First-principles data

| Crystal | Symmetry | Functional | Remark | ΔE_mix vs. P6/mmm CaPd3Au2 and P6/mmm YPd3Au2 [meV/atom] |
|---|---|---|---|---|
| CaYPd6Au4 | Immm | MS-PBEl | doubtful: the cell and its end members may not have kept one structure | -2.240 |